First-principles data

SiO2 (space group P6322), under biaxial strain of -1.2% in the (10-10) plane by DFT-PBE (remark: doubtful) => minimum first-shell distance around Si 1.606 Å, strain along the (10-10) plane normal 0.264 %
ordered Sn0.5Si0.5O2 (space group C2) by DFT-PBE => minimum first-shell distance around Si 1.623 Å, distance from Si to its farthest first-shell neighbor 1.641 Å